DFT results

Compound; Space group; Theory; Volume [Å³ per atom]
Sc3CoRh2; P4/mmm, no. 123; r2SCAN; 16.2
Sr3Zn2Sn4; C2/m, no. 12; r2SCAN; 28.4
SrGa2SiO6; C2/c, no. 15; r2SCAN; 13.6
ScV4Mn5; P4/mmm, no. 123; r2SCAN; 14.6
BaLaAuS3; Cmcm; r2SCAN+rVV10; 25.6
NaUO(PO4); C2/c, no. 15; r2SCAN+U; 14.7
K3Ce2YSe6; C2/m, no. 12; r2SCAN+rVV10; 30.3
WNi12Zn3; P4/mmm, no. 123; r2SCAN; 11.2